{"compound": "TaTi2B6", "space_group": "P6/mmm", "system": "gallium substituting for boron, substituted fraction x = 1/18", "method": "r²SCAN+SOC", "substitution energy [eV]": 3.88}
{"compound": "Sn3Si4C3", "space_group": "P1", "system": "germanium substituting for carbon (site 3 of 3), substituted fraction x = 1/9", "method": "HSE", "remark": "doubtful: it includes the strain energy of another functional's geometry", "substitution energy [eV]": -0.48}